Simulation summary

tetragonal intermetallic Zr4Cu3 (I4/mmm, tetragonal) was studied in r2SCAN meta-GGA, where its imaginary part of the interband dielectric function at 0.5 eV equals 54, its imaginary part of the interband dielectric function at 0.75 eV equals 43, its imaginary part of the interband dielectric function at 1 eV equals 39, its imaginary part of the interband dielectric function at 1.25 eV equals 30, its imaginary part of the interband dielectric function at 1.5 eV equals 24 and its imaginary part of the interband dielectric function at 2 eV equals 26. Within r2SCAN meta-GGA, LaPt2Al (Pnma) is found to have an imaginary part of the interband dielectric function at 3 eV of 13 and an imaginary part of the interband dielectric function at 5 eV of 7.1.